Relaxed structures from a DFT study of these cases:
- a 2-atom Mn cluster on α-cristobalite SiO2(101) with 4.9 F per nm²
- a single Mn adatom on α-cristobalite SiO2(101) with 4.9 F per nm²
- a 3-atom Mn cluster on α-cristobalite SiO2(101) with 4.9 F per nm²
- a 4-atom Mn cluster on α-cristobalite SiO2(101) with 4.9 F per nm²
- a 5-atom Mn cluster on α-cristobalite SiO2(101) with 4.9 F per nm²
- a 6-atom Mn cluster on α-cristobalite SiO2(101) with 4.9 F per nm²

They can include metastable forms and reference structures, such as a clean host or a free molecule. Learned potentials proposed many of the starting structures, and made any amorphous part.

A slab (F8H8Mn3O56Si32, net moment 5 μB), relaxed in PBEsol with the first 40 atoms held:
107
Lattice="12.8567 0 0 -2.0524 12.6918 0 0 0 26.7" pbc="T T F"
H 7.08 2.814 2
H 3.353 5.987 2
H -0.375 9.16 2
H 8.755 12.333 2
H 1.73 0.184 2.474
H 10.859 3.357 2.474
H 7.132 6.53 2.474
H 3.405 9.703 2.474
O 5.86 1.102 3.332
O 2.133 4.275 3.332
O 11.262 7.448 3.332
O 7.535 10.621 3.332
Si 6.589 2.542 3.355
Si 2.862 5.715 3.355
Si -0.866 8.888 3.355
Si 8.264 12.061 3.355
Si 2.254 0.294 3.843
O 9.267 0.518 3.774
Si 11.383 3.467 3.843
O 5.539 3.691 3.774
Si 7.656 6.64 3.843
O 1.812 6.864 3.774
Si 3.929 9.813 3.843
O 10.941 10.037 3.774
O 0 2.816 3.898
O 9.129 5.989 3.898
O 5.402 9.162 3.898
O 1.675 12.335 3.898
Si 5.232 0.017 4.345
O 2.383 1.84 4.29
Si 1.505 3.19 4.345
O 11.512 5.013 4.29
Si 10.634 6.363 4.345
O 7.785 8.186 4.29
Si 6.907 9.536 4.345
O 4.058 11.359 4.29
O 7.806 2.578 4.414
O 4.078 5.75 4.414
O 0.351 8.923 4.414
O 9.48 12.096 4.414
Si 9.104 1.716 4.856
O 10.413 2.674 4.883
Si 5.38 4.892 4.858
O 6.688 5.848 4.883
Si 1.652 8.064 4.858
O 2.96 9.02 4.883
Si 10.778 11.238 4.855
O -0.769 12.192 4.883
O 1.541 3.816 5.845
O 10.668 6.992 5.844
O 6.966 10.163 5.838
O 5.269 0.618 5.855
O 8.889 1.127 6.35
O 10.545 10.656 6.349
O 5.181 4.319 6.362
O 1.452 7.467 6.353
Si 0.999 3.541 7.345
Si 10.129 6.727 7.347
Si 6.412 9.96 7.346
Si 4.791 0.398 7.393
O 0.259 2.1 7.354
O 9.376 5.294 7.363
O 5.66 8.519 7.395
O 1.951 11.673 7.474
O 5.412 11.156 7.712
Si 9.515 1.284 7.833
O 3.736 1.585 7.754
O -0.07 4.688 7.756
O 9.078 7.884 7.77
O -0.173 10.14 7.808
Si -1.645 10.799 7.822
O 10.991 0.608 7.895
O 7.259 3.807 7.939
Si 5.796 4.497 7.856
O 3.548 6.986 7.921
Si 2.061 7.628 7.851
Si 12.497 0.986 8.342
O 9.683 2.843 8.257
O 5.968 6.056 8.27
O 2.177 9.171 8.307
O -1.502 12.349 8.28
O 6.021 0.502 8.435
O 2.208 3.603 8.42
Si 8.774 4.172 8.354
O 11.35 6.775 8.411
Si 5.051 7.383 8.358
O 7.65 9.989 8.406
Si 1.297 10.521 8.387
Si 3.534 2.77 8.831
Si -0.214 5.896 8.825
Si 8.934 9.105 8.822
O 8.563 0.525 8.914
O 4.806 3.764 8.903
O 1.107 6.819 8.878
O 10.264 10.017 8.88
Si 5.067 12.104 9.033
F 3.744 10.935 9.636
F 12.502 1.539 9.826
F 8.825 4.707 9.843
F 5.071 7.912 9.855
F 1.096 10.991 9.886
F 3.325 2.18 10.28
F -0.441 5.316 10.274
F 8.702 8.541 10.282
Mn 6.851 12.452 10.739
Mn 4.887 10.945 11.268
Mn 6.771 11.118 12.652

A slab (F8H8Mn3O56Si32, net moment 5 μB), relaxed in rev-vdW-DF2 with the first 40 atoms held:
107
Lattice="12.8567 0 0 -2.0524 12.6918 0 0 0 26.7" pbc="T T F"
H 7.08 2.814 2
H 3.353 5.987 2
H -0.375 9.16 2
H 8.755 12.333 2
H 1.73 0.184 2.474
H 10.859 3.357 2.474
H 7.132 6.53 2.474
H 3.405 9.703 2.474
O 5.86 1.102 3.332
O 2.133 4.275 3.332
O 11.262 7.448 3.332
O 7.535 10.621 3.332
Si 6.589 2.542 3.355
Si 2.862 5.715 3.355
Si -0.866 8.888 3.355
Si 8.264 12.061 3.355
Si 2.254 0.294 3.843
O 9.267 0.518 3.774
Si 11.383 3.467 3.843
O 5.539 3.691 3.774
Si 7.656 6.64 3.843
O 1.812 6.864 3.774
Si 3.929 9.813 3.843
O 10.941 10.037 3.774
O 0 2.816 3.898
O 9.129 5.989 3.898
O 5.402 9.162 3.898
O 1.675 12.335 3.898
Si 5.232 0.017 4.345
O 2.383 1.84 4.29
Si 1.505 3.19 4.345
O 11.512 5.013 4.29
Si 10.634 6.363 4.345
O 7.785 8.186 4.29
Si 6.907 9.536 4.345
O 4.058 11.359 4.29
O 7.806 2.578 4.414
O 4.078 5.75 4.414
O 0.351 8.923 4.414
O 9.48 12.096 4.414
Si 9.102 1.713 4.862
O 10.415 2.673 4.893
Si 5.378 4.889 4.865
O 6.689 5.848 4.892
Si 1.65 8.06 4.865
O 2.961 9.019 4.894
Si 10.775 11.235 4.861
O -0.767 12.191 4.893
O 1.543 3.831 5.843
O 10.671 7.006 5.842
O 6.97 10.174 5.838
O 5.27 0.628 5.856
O 8.876 1.108 6.351
O 5.172 4.303 6.366
O 1.442 7.444 6.355
O 10.525 10.64 6.35
O 0.261 2.083 7.32
Si 0.983 3.539 7.337
O 9.359 5.286 7.325
Si 10.109 6.726 7.336
Si 6.394 9.962 7.338
Si 4.773 0.394 7.389
O 5.643 8.511 7.365
O 1.941 11.656 7.45
O -0.104 4.674 7.748
O 5.389 11.158 7.706
Si 9.516 1.266 7.832
O 3.705 1.575 7.75
O 9.046 7.879 7.758
O -0.182 10.106 7.792
Si -1.654 10.776 7.822
O 10.994 0.582 7.882
O 7.258 3.779 7.942
Si 5.793 4.476 7.861
O 3.544 6.957 7.927
Si 2.053 7.602 7.856
O 9.702 2.835 8.236
Si 12.504 0.971 8.321
Si 8.781 4.16 8.333
O 5.976 6.044 8.264
Si 5.052 7.371 8.342
O 2.174 9.15 8.304
O -1.492 12.331 8.273
O 2.184 3.602 8.428
O 11.319 6.767 8.42
O 7.622 9.985 8.418
Si 1.289 10.502 8.37
O 5.991 0.495 8.453
Si 3.511 2.761 8.835
Si -0.243 5.88 8.828
Si 8.91 9.094 8.825
O 8.566 0.524 8.926
O 4.793 3.749 8.908
O 1.087 6.796 8.881
O 10.247 10.002 8.885
Si 5.055 12.103 9.041
F 3.728 10.903 9.645
F 12.509 1.546 9.803
F 8.847 4.717 9.821
F 5.085 7.924 9.84
F 1.075 10.992 9.867
F 3.3 2.159 10.285
F -0.472 5.286 10.277
F 8.676 8.513 10.284
Mn 6.877 12.407 10.759
Mn 4.915 10.852 11.267
Mn 6.866 10.97 12.668

A slab (F8H8Mn4O56Si32), relaxed in r2SCAN+rVV10 with the first 40 atoms held:
108
Lattice="12.8567 0 0 -2.0524 12.6918 0 0 0 26.7" pbc="T T F"
H 7.08 2.814 2
H 3.353 5.987 2
H -0.375 9.16 2
H 8.755 12.333 2
H 1.73 0.184 2.474
H 10.859 3.357 2.474
H 7.132 6.53 2.474
H 3.405 9.703 2.474
O 5.86 1.102 3.332
O 2.133 4.275 3.332
O 11.262 7.448 3.332
O 7.535 10.621 3.332
Si 6.589 2.542 3.355
Si 2.862 5.715 3.355
Si -0.866 8.888 3.355
Si 8.264 12.061 3.355
Si 2.254 0.294 3.843
O 9.267 0.518 3.774
Si 11.383 3.467 3.843
O 5.539 3.691 3.774
Si 7.656 6.64 3.843
O 1.812 6.864 3.774
Si 3.929 9.813 3.843
O 10.941 10.037 3.774
O 0 2.816 3.898
O 9.129 5.989 3.898
O 5.402 9.162 3.898
O 1.675 12.335 3.898
Si 5.232 0.017 4.345
O 2.383 1.84 4.29
Si 1.505 3.19 4.345
O 11.512 5.013 4.29
Si 10.634 6.363 4.345
O 7.785 8.186 4.29
Si 6.907 9.536 4.345
O 4.058 11.359 4.29
O 7.806 2.578 4.414
O 4.078 5.75 4.414
O 0.351 8.923 4.414
O 9.48 12.096 4.414
Si 9.101 1.72 4.843
Si 5.373 4.89 4.842
Si 1.651 8.067 4.843
Si 10.777 11.235 4.84
O 10.408 2.671 4.865
O 6.679 5.844 4.863
O 2.954 9.021 4.863
O -0.778 12.192 4.867
O 5.275 0.645 5.831
O 1.554 3.797 5.84
O 10.669 6.985 5.838
O 6.962 10.186 5.823
O 8.878 1.143 6.334
O 5.146 4.297 6.32
O 1.464 7.491 6.338
O 10.57 10.603 6.311
Si 4.742 0.491 7.35
O 9.383 5.277 7.336
Si 10.121 6.712 7.328
O 5.644 8.5 7.292
Si 6.409 9.918 7.31
O 0.234 2.207 7.434
Si 1.077 3.597 7.369
O 1.873 11.778 7.411
O 3.85 1.746 7.745
O 0.036 4.796 7.712
O 9.061 7.857 7.737
O 5.371 11.071 7.731
O 10.996 0.668 7.816
Si 9.514 1.296 7.81
O 7.234 3.801 7.845
Si 5.765 4.486 7.792
Si 2.081 7.706 7.817
Si -1.674 10.771 7.794
O 3.541 7.027 7.917
O -0.183 10.167 7.869
O 5.98 6.058 8.141
O 2.238 9.274 8.176
O -1.592 12.327 8.19
Si 12.497 0.999 8.284
O 9.634 2.842 8.261
Si 8.73 4.169 8.299
Si 5.069 7.372 8.279
Si 1.309 10.584 8.315
O 5.989 0.445 8.382
O 2.279 3.67 8.422
O 11.333 6.768 8.395
O 7.623 9.936 8.374
Si -0.174 5.978 8.777
Si 8.911 9.067 8.791
O 10.231 9.983 8.828
Si 5.213 12.269 8.797
O 8.589 0.49 8.851
O 4.794 3.863 8.911
O 1.078 6.984 8.854
Si 3.419 2.631 9.097
F 1.982 1.327 9.367
F 12.349 1.418 9.845
F 8.713 4.731 9.772
F 5.163 7.895 9.762
F 1.306 11.04 9.825
F -0.342 5.366 10.222
F 8.691 8.493 10.233
F 4.994 11.675 10.234
Mn 4.928 3.987 10.957
Mn 1.26 1.678 11.227
Mn 3.826 1.824 11.562
Mn 2.375 4.101 11.719

A slab (F8H8Mn4O56Si32, net moment 20 μB), relaxed in r2SCAN+rVV10 with the first 40 atoms held:
108
Lattice="12.8567 0 0 -2.0524 12.6918 0 0 0 26.7" pbc="T T F"
H 7.08 2.814 2
H 3.353 5.987 2
H -0.375 9.16 2
H 8.755 12.333 2
H 1.73 0.184 2.474
H 10.859 3.357 2.474
H 7.132 6.53 2.474
H 3.405 9.703 2.474
O 5.86 1.102 3.332
O 2.133 4.275 3.332
O 11.262 7.448 3.332
O 7.535 10.621 3.332
Si 6.589 2.542 3.355
Si 2.862 5.715 3.355
Si -0.866 8.888 3.355
Si 8.264 12.061 3.355
Si 2.254 0.294 3.843
O 9.267 0.518 3.774
Si 11.383 3.467 3.843
O 5.539 3.691 3.774
Si 7.656 6.64 3.843
O 1.812 6.864 3.774
Si 3.929 9.813 3.843
O 10.941 10.037 3.774
O 0 2.816 3.898
O 9.129 5.989 3.898
O 5.402 9.162 3.898
O 1.675 12.335 3.898
Si 5.232 0.017 4.345
O 2.383 1.84 4.29
Si 1.505 3.19 4.345
O 11.512 5.013 4.29
Si 10.634 6.363 4.345
O 7.785 8.186 4.29
Si 6.907 9.536 4.345
O 4.058 11.359 4.29
O 7.806 2.578 4.414
O 4.078 5.75 4.414
O 0.351 8.923 4.414
O 9.48 12.096 4.414
Si 9.101 1.719 4.844
Si 5.372 4.89 4.842
Si 1.651 8.067 4.843
Si 10.774 11.238 4.839
O 10.406 2.671 4.864
O 6.678 5.844 4.862
O 2.952 9.024 4.865
O -0.774 12.184 4.868
O 5.282 0.624 5.839
O 1.56 3.797 5.84
O 10.668 6.983 5.838
O 6.97 10.188 5.822
O 8.873 1.14 6.333
O 5.149 4.295 6.32
O 1.466 7.506 6.343
O 10.539 10.621 6.312
O 9.392 5.225 7.292
Si 10.123 6.663 7.321
O 5.646 8.48 7.259
Si 6.425 9.889 7.304
Si 4.788 0.498 7.369
O 0.312 2.119 7.39
Si 1.088 3.544 7.37
O 1.905 11.788 7.479
O 0.025 4.72 7.736
O 5.38 11.028 7.748
O 11.033 0.665 7.753
Si 9.551 1.272 7.796
O 3.942 1.776 7.767
O 7.231 3.781 7.847
Si 5.771 4.483 7.791
Si 2.065 7.684 7.833
O 9.045 7.785 7.752
O -0.193 10.164 7.796
Si -1.701 10.754 7.792
O 3.539 7.035 7.926
O 5.99 6.057 8.131
O 2.2 9.257 8.233
Si 12.513 0.992 8.319
O 9.629 2.812 8.274
Si 8.735 4.143 8.286
Si 5.075 7.367 8.263
Si 1.276 10.568 8.287
O -1.618 12.277 8.28
O 6.053 0.436 8.381
O 2.282 3.63 8.428
O 11.332 6.708 8.386
O 7.636 9.888 8.37
O 8.655 0.432 8.843
Si -0.18 5.911 8.792
O 1.068 6.933 8.845
Si 8.914 9.006 8.793
O 10.25 9.899 8.813
Si 5.266 12.24 8.797
O 4.801 3.893 8.928
Si 3.455 2.654 9.115
F 2.079 1.217 9.329
F 8.724 4.743 9.744
F 5.181 7.908 9.74
F 12.339 1.484 9.808
F 1.155 11.031 9.827
F -0.364 5.335 10.241
F 8.689 8.456 10.243
F 5.022 11.674 10.246
Mn 2.583 0.292 11.021
Mn 5.029 4.09 10.984
Mn 5.087 1.397 11.352
Mn 2.888 2.842 11.815

A slab (F8H8Mn4O56Si32, net moment 20 μB), relaxed in r2SCAN+rVV10 with the first 40 atoms held:
108
Lattice="12.8567 0 0 -2.0524 12.6918 0 0 0 26.7" pbc="T T F"
H 7.08 2.814 2
H 3.353 5.987 2
H -0.375 9.16 2
H 8.755 12.333 2
H 1.73 0.184 2.474
H 10.859 3.357 2.474
H 7.132 6.53 2.474
H 3.405 9.703 2.474
O 5.86 1.102 3.332
O 2.133 4.275 3.332
O 11.262 7.448 3.332
O 7.535 10.621 3.332
Si 6.589 2.542 3.355
Si 2.862 5.715 3.355
Si -0.866 8.888 3.355
Si 8.264 12.061 3.355
Si 2.254 0.294 3.843
O 9.267 0.518 3.774
Si 11.383 3.467 3.843
O 5.539 3.691 3.774
Si 7.656 6.64 3.843
O 1.812 6.864 3.774
Si 3.929 9.813 3.843
O 10.941 10.037 3.774
O 0 2.816 3.898
O 9.129 5.989 3.898
O 5.402 9.162 3.898
O 1.675 12.335 3.898
Si 5.232 0.017 4.345
O 2.383 1.84 4.29
Si 1.505 3.19 4.345
O 11.512 5.013 4.29
Si 10.634 6.363 4.345
O 7.785 8.186 4.29
Si 6.907 9.536 4.345
O 4.058 11.359 4.29
O 7.806 2.578 4.414
O 4.078 5.75 4.414
O 0.351 8.923 4.414
O 9.48 12.096 4.414
Si 9.103 1.718 4.846
Si 5.376 4.891 4.845
Si 1.649 8.064 4.845
Si 10.779 11.238 4.847
O 10.408 2.673 4.867
O 6.68 5.847 4.867
O 2.953 9.019 4.867
O -0.774 12.194 4.866
O 5.266 0.652 5.831
O 1.535 3.826 5.831
O 10.663 6.992 5.833
O 6.933 10.164 5.834
O 8.899 1.125 6.332
O 5.173 4.297 6.331
O 1.445 7.469 6.33
O 10.59 10.648 6.335
Si 4.707 0.375 7.318
O 0.229 2.115 7.299
Si 0.973 3.55 7.318
O 9.364 5.281 7.318
Si 10.103 6.718 7.321
O 5.629 8.458 7.319
Si 6.372 9.893 7.322
O 1.915 11.63 7.304
O 3.658 1.531 7.727
O -0.068 4.71 7.73
O 9.05 7.872 7.722
O 5.33 11.054 7.729
Si 9.508 1.279 7.823
Si 5.782 4.451 7.822
Si 2.055 7.623 7.82
Si -1.667 10.806 7.831
O 10.978 0.618 7.889
O 7.251 3.789 7.89
O 3.523 6.956 7.888
O -0.193 10.151 7.915
O 9.655 2.833 8.235
O 5.928 6.007 8.232
O 2.209 9.179 8.226
O -1.526 12.365 8.233
Si 12.485 1.004 8.301
Si 8.76 4.166 8.31
Si 5.03 7.338 8.309
Si 1.323 10.516 8.305
O 5.917 0.415 8.385
O 2.186 3.582 8.383
O 11.316 6.762 8.385
O 7.586 9.931 8.384
O 8.522 0.508 8.835
Si 3.493 2.735 8.79
O 4.793 3.68 8.832
Si -0.235 5.914 8.796
O 1.067 6.858 8.834
Si 8.892 9.079 8.784
O 10.197 10.013 8.817
Si 5.169 12.256 8.797
F 12.525 1.61 9.754
F 8.796 4.732 9.776
F 5.065 7.902 9.775
F 1.411 11.095 9.769
F 3.286 2.141 10.228
F -0.443 5.322 10.232
F 8.691 8.482 10.223
F 4.958 11.666 10.233
Mn -0.423 12.154 12.01
Mn 11.099 9.763 12.125
Mn 9.721 12.106 12.399
Mn -1.455 11.271 14.385

A slab (F8H8Mn4O56Si32, net moment 20 μB), relaxed in r2SCAN+rVV10 with the first 40 atoms held:
108
Lattice="12.8567 0 0 -2.0524 12.6918 0 0 0 26.7" pbc="T T F"
H 7.08 2.814 2
H 3.353 5.987 2
H -0.375 9.16 2
H 8.755 12.333 2
H 1.73 0.184 2.474
H 10.859 3.357 2.474
H 7.132 6.53 2.474
H 3.405 9.703 2.474
O 5.86 1.102 3.332
O 2.133 4.275 3.332
O 11.262 7.448 3.332
O 7.535 10.621 3.332
Si 6.589 2.542 3.355
Si 2.862 5.715 3.355
Si -0.866 8.888 3.355
Si 8.264 12.061 3.355
Si 2.254 0.294 3.843
O 9.267 0.518 3.774
Si 11.383 3.467 3.843
O 5.539 3.691 3.774
Si 7.656 6.64 3.843
O 1.812 6.864 3.774
Si 3.929 9.813 3.843
O 10.941 10.037 3.774
O 0 2.816 3.898
O 9.129 5.989 3.898
O 5.402 9.162 3.898
O 1.675 12.335 3.898
Si 5.232 0.017 4.345
O 2.383 1.84 4.29
Si 1.505 3.19 4.345
O 11.512 5.013 4.29
Si 10.634 6.363 4.345
O 7.785 8.186 4.29
Si 6.907 9.536 4.345
O 4.058 11.359 4.29
O 7.806 2.578 4.414
O 4.078 5.75 4.414
O 0.351 8.923 4.414
O 9.48 12.096 4.414
Si 9.105 1.719 4.846
Si 5.376 4.891 4.846
Si 1.649 8.064 4.846
Si 10.778 11.237 4.845
O 10.408 2.675 4.866
O 6.68 5.846 4.867
O 2.953 9.02 4.867
O -0.774 12.192 4.867
O 5.258 0.645 5.835
O 1.538 3.823 5.832
O 10.665 7 5.831
O 6.936 10.165 5.833
O 8.912 1.128 6.333
O 5.172 4.298 6.332
O 1.446 7.469 6.331
O 10.574 10.643 6.331
Si 4.702 0.371 7.324
O 0.248 2.105 7.31
Si 0.984 3.544 7.321
O 9.367 5.28 7.294
Si 10.106 6.718 7.317
O 5.641 8.449 7.316
Si 6.377 9.887 7.321
O 1.907 11.627 7.321
O 3.659 1.53 7.734
O -0.068 4.697 7.731
O 9.061 7.873 7.734
O 5.322 11.037 7.725
Si 9.516 1.281 7.828
Si 5.784 4.449 7.822
Si 2.056 7.621 7.822
Si -1.671 10.792 7.821
O 10.99 0.628 7.904
O 7.255 3.789 7.884
O 3.526 6.959 7.888
O -0.202 10.127 7.884
O 9.657 2.839 8.236
O 5.93 6.003 8.237
O 2.202 9.176 8.236
O -1.519 12.347 8.234
Si 12.504 0.992 8.307
Si 8.762 4.173 8.297
Si 5.034 7.336 8.309
Si 1.304 10.507 8.309
O 5.917 0.409 8.385
O 2.196 3.587 8.385
O 11.319 6.751 8.382
O 7.592 9.93 8.383
O 8.529 0.483 8.814
Si 3.499 2.734 8.799
O 4.801 3.676 8.835
Si -0.232 5.904 8.792
O 1.07 6.847 8.832
Si 8.896 9.08 8.796
O 10.2 10.022 8.833
Si 5.168 12.246 8.786
F 8.804 4.783 9.748
F 12.573 1.569 9.773
F 5.069 7.905 9.773
F 1.335 11.071 9.776
F 3.287 2.147 10.235
F -0.441 5.313 10.23
F 8.686 8.493 10.233
F 4.966 11.649 10.224
Mn 10.603 2.624 12.012
Mn 9.286 0.238 12.315
Mn 7.872 2.578 12.255
Mn 9.444 1.995 14.409

A slab (F8H8Mn4O56Si32, net moment 20 μB), relaxed in r2SCAN+rVV10 with the first 40 atoms held:
108
Lattice="12.8567 0 0 -2.0524 12.6918 0 0 0 26.7" pbc="T T F"
H 7.08 2.814 2
H 3.353 5.987 2
H -0.375 9.16 2
H 8.755 12.333 2
H 1.73 0.184 2.474
H 10.859 3.357 2.474
H 7.132 6.53 2.474
H 3.405 9.703 2.474
O 5.86 1.102 3.332
O 2.133 4.275 3.332
O 11.262 7.448 3.332
O 7.535 10.621 3.332
Si 6.589 2.542 3.355
Si 2.862 5.715 3.355
Si -0.866 8.888 3.355
Si 8.264 12.061 3.355
Si 2.254 0.294 3.843
O 9.267 0.518 3.774
Si 11.383 3.467 3.843
O 5.539 3.691 3.774
Si 7.656 6.64 3.843
O 1.812 6.864 3.774
Si 3.929 9.813 3.843
O 10.941 10.037 3.774
O 0 2.816 3.898
O 9.129 5.989 3.898
O 5.402 9.162 3.898
O 1.675 12.335 3.898
Si 5.232 0.017 4.345
O 2.383 1.84 4.29
Si 1.505 3.19 4.345
O 11.512 5.013 4.29
Si 10.634 6.363 4.345
O 7.785 8.186 4.29
Si 6.907 9.536 4.345
O 4.058 11.359 4.29
O 7.806 2.578 4.414
O 4.078 5.75 4.414
O 0.351 8.923 4.414
O 9.48 12.096 4.414
Si 9.104 1.718 4.847
Si 5.376 4.891 4.847
Si 1.649 8.064 4.846
Si 10.779 11.237 4.849
O 10.408 2.673 4.868
O 6.681 5.846 4.868
O 2.953 9.02 4.868
O -0.774 12.194 4.867
O 5.267 0.656 5.83
O 1.536 3.826 5.832
O 10.663 6.994 5.833
O 6.934 10.168 5.833
O 8.898 1.122 6.332
O 5.171 4.295 6.331
O 1.443 7.465 6.33
O 10.588 10.643 6.336
Si 4.709 0.377 7.317
O 0.234 2.117 7.31
Si 0.978 3.552 7.321
O 9.371 5.282 7.323
Si 10.108 6.72 7.323
O 5.637 8.455 7.319
Si 6.376 9.892 7.322
O 1.917 11.63 7.298
O 3.658 1.529 7.73
O -0.064 4.711 7.735
O 9.054 7.873 7.729
O 5.33 11.049 7.734
Si 9.509 1.275 7.822
Si 5.784 4.447 7.821
Si 2.058 7.62 7.818
Si -1.665 10.802 7.831
O 10.981 0.615 7.888
O 7.255 3.786 7.886
O 3.527 6.955 7.885
O -0.192 10.145 7.911
O 9.657 2.829 8.239
O 5.931 6.002 8.238
O 2.213 9.176 8.223
O -1.522 12.36 8.233
Si 12.488 0.998 8.301
Si 8.762 4.163 8.31
Si 5.034 7.335 8.307
Si 1.325 10.514 8.296
O 5.917 0.414 8.386
O 2.192 3.586 8.385
O 11.322 6.767 8.386
O 7.589 9.933 8.385
O 8.526 0.504 8.837
Si 3.496 2.734 8.795
O 4.801 3.674 8.836
Si -0.23 5.917 8.799
O 1.074 6.858 8.839
Si 8.895 9.082 8.789
O 10.2 10.018 8.826
Si 5.17 12.254 8.798
F 12.522 1.591 9.761
F 8.794 4.726 9.778
F 5.066 7.9 9.774
F 1.416 11.095 9.761
F 3.287 2.139 10.23
F -0.442 5.326 10.235
F 8.686 8.486 10.227
F 4.957 11.666 10.234
Mn 10.892 9.789 12.274
Mn 0.034 11.658 12.306
Mn 10.276 12.449 12.323
Mn -1.509 11.255 14.538

A slab (F8H8Mn4O56Si32), relaxed in r2SCAN+rVV10 with the first 40 atoms held:
108
Lattice="12.8567 0 0 -2.0524 12.6918 0 0 0 26.7" pbc="T T F"
H 7.08 2.814 2
H 3.353 5.987 2
H -0.375 9.16 2
H 8.755 12.333 2
H 1.73 0.184 2.474
H 10.859 3.357 2.474
H 7.132 6.53 2.474
H 3.405 9.703 2.474
O 5.86 1.102 3.332
O 2.133 4.275 3.332
O 11.262 7.448 3.332
O 7.535 10.621 3.332
Si 6.589 2.542 3.355
Si 2.862 5.715 3.355
Si -0.866 8.888 3.355
Si 8.264 12.061 3.355
Si 2.254 0.294 3.843
O 9.267 0.518 3.774
Si 11.383 3.467 3.843
O 5.539 3.691 3.774
Si 7.656 6.64 3.843
O 1.812 6.864 3.774
Si 3.929 9.813 3.843
O 10.941 10.037 3.774
O 0 2.816 3.898
O 9.129 5.989 3.898
O 5.402 9.162 3.898
O 1.675 12.335 3.898
Si 5.232 0.017 4.345
O 2.383 1.84 4.29
Si 1.505 3.19 4.345
O 11.512 5.013 4.29
Si 10.634 6.363 4.345
O 7.785 8.186 4.29
Si 6.907 9.536 4.345
O 4.058 11.359 4.29
O 7.806 2.578 4.414
O 4.078 5.75 4.414
O 0.351 8.923 4.414
O 9.48 12.096 4.414
Si 9.105 1.721 4.844
Si 5.371 4.888 4.848
Si 1.65 8.064 4.845
Si 10.779 11.239 4.845
O 10.407 2.676 4.867
O 6.679 5.843 4.868
O 2.954 9.02 4.867
O -0.773 12.191 4.867
O 5.28 0.66 5.817
O 1.544 3.837 5.821
O 10.666 6.983 5.838
O 6.923 10.174 5.835
O 8.922 1.128 6.334
O 5.144 4.291 6.332
O 1.456 7.476 6.335
O 10.582 10.648 6.335
Si 4.737 0.432 7.318
Si 10.157 6.701 7.342
O 5.729 8.419 7.343
Si 6.427 9.874 7.341
O 0.383 2.124 7.394
Si 1.105 3.576 7.352
O 9.429 5.261 7.369
O 1.966 11.67 7.356
O 3.729 1.604 7.712
O 11.077 0.661 7.819
Si 9.583 1.266 7.804
O 7.284 3.774 7.79
Si 5.799 4.413 7.798
O 0.018 4.705 7.767
Si 2.097 7.638 7.812
O 9.105 7.849 7.769
O -0.147 10.138 7.835
Si -1.623 10.791 7.808
O 5.351 10.978 7.829
O 3.569 6.978 7.855
O 5.95 5.963 8.247
O 2.255 9.197 8.214
O -1.471 12.336 8.247
O 6.017 0.453 8.313
Si 12.572 0.999 8.317
O 9.67 2.808 8.271
O 2.356 3.681 8.346
Si 8.765 4.134 8.306
Si 5.075 7.309 8.306
Si 1.349 10.523 8.291
O 11.391 6.762 8.377
O 7.673 9.944 8.364
O 8.659 0.408 8.807
Si -0.16 5.919 8.808
Si 8.959 9.08 8.801
O 10.276 10.001 8.836
Si 5.232 12.283 8.767
O 4.907 3.631 8.908
O 1.129 6.882 8.852
Si 3.475 2.639 9.002
F 12.537 1.5 9.809
F 8.691 4.684 9.781
F 5.094 7.862 9.782
F 1.339 11.039 9.782
F -0.384 5.361 10.257
F 8.725 8.528 10.251
F 4.934 11.821 10.27
F 6.938 2.004 10.647
Mn 5.503 3.396 10.967
Mn 3.341 1.733 11.286
Mn 5.748 0.738 11.657
Mn 4.044 3.208 13.181
